Computed values

| compound | space group | method | remark | net magnetization [μB per atom] |
|---|---|---|---|---|
| chalcopyrite CuGaTe2 | I-42d | r2SCAN+rVV10 | - | 0.00 |
| In3Ni2 | P-3m1, no. 164 | DFT (r2SCAN) | - | 0.00 |
| SnF2 (tin(II) fluoride) | Fm-3m, no. 225 | DFT (PBE) | - | 0.00 |
| Be2Ni4Si5Ti4 | I4/mmm, no. 139 | DFT (r2SCAN) | the magnetic order is undecided | 0.06 |
| Ba6O17V2W2 | R3m, no. 160 | DFT (r2SCAN) | - | 0.00 |
| AgInS2 (AIS) | R-3m, no. 166 | DFT (r2SCAN) | - | 0.00 |
| antifluorite potassium chloroplatinate | - | r2SCAN+rVV10 | - | 0.00 |
| BaGeNi2 | Pmmn, no. 59 | DFT (r2SCAN) | - | 0.00 |
| La2PdSi3 | P6/mmm, no. 191 | DFT (r2SCAN) | - | 0.00 |
| BaO2Sr | I41/amd, no. 141 | HSEsol | - | 0.00 |
| AlGdSi | I41md, no. 109 | DFT (PBE) | - | 0.00 |
| RhGeS | P21/c | DFT (PBE) | - | 0.00 |
| Fe3Ni3Al2Si12 | Imm2 | DFT (r2SCAN) | - | 0.00 |
| Ga3In4Ni3 | Im-3m, no. 229 | DFT (r2SCAN) | - | 0.00 |
| Cl6LiMoRb2 | P-3m1, no. 164 | r2SCAN+U+rVV10 | - | 0.00 |
| Cd2Mg2Pt | Pn-3m, no. 224 | DFT (r2SCAN) | - | 0.00 |
| Hg2Ni3S2 | I213, no. 199 | DFT (r2SCAN) | the magnetic order is undecided | 0.10 |
| F4MgMn | I41md, no. 109 | r2SCAN+U+rVV10 | - | 0.00 |
| Na2O (disodium oxide) | Fm-3m, no. 225 | DFT (r2SCAN) | - | 0.00 |
| GdH4Mo2Nb3 | P4/mmm, no. 123 | DFT (r2SCAN) | - | 0.70 |
| BCoLiO3 | P-1, no. 2 | DFT (r2SCAN) | - | 0.00 |
| CeCs2HgI6 | Fm-3m, no. 225 | r2SCAN+U | - | 0.20 |
| VTcOsGe | F-43m | DFT (r2SCAN) | - | 0.00 |
| CsCuCl3 (cesium trichlorocuprate(II)) | R-3, no. 148 | r2SCAN+rVV10 | - | 0.00 |
| Mg8PdPb4 | Pm-3m | DFT (r2SCAN) | - | 0.00 |
| Br3NO | P21/m, no. 11 | r2SCAN+D4 | - | 0.00 |
| Be2MgP2 | P-3m1, no. 164 | hybrid DFT (HSE06) | - | 0.00 |
| CaCoGdO4 | I4mm, no. 107 | DFT (r2SCAN) | - | 0.00 |
| CoF4 (cobalt(IV) fluoride) | I41/a, no. 88 | r2SCAN+U | - | 0.60 |
| YFe4Pt2 | P42/mnm | DFT (r2SCAN) | - | 1.74 |
| Cu2La2O5 | C2/c, no. 15 | DFT (r2SCAN) | - | 0.00 |
| Cl2IW | C2, no. 5 | r2SCAN+U+rVV10 | - | 0.00 |